Calculated properties

Calculations on Pb<sub>2</sub>CdS<sub>3</sub> (space group Immm) with SevenNet-l3i5 (machine-learned potential) yield an average volume per atom of 25 Å³ per atom. With PET-OMat-S (machine-learned potential), we obtain for Cd<sub>5</sub>SeTe<sub>4</sub> (space group Imm2) an average volume per atom of 35 Å³ per atom.